When dicobalt hexacarbonyl tert-butylacetylene adsorbed on hydroxylated bixbyite Y2O3(111), with 3.1 bridging OH per nm² (adsorbed without dissociation, 0.52/nm²) is calculated with r2SCAN+rVV10, the largest change in d(Co–Co) from the free to the adsorbed molecule is 0.022 angstrom.